Calculated properties

We ran r2SCAN on CuTaO3 (P-1) and found that its heat of formation is -2.23 eV atom⁻¹.
When Mg5Te4S (P21) is calculated with r2SCAN+rVV10, the V/N is 30.8 Å^3/atom.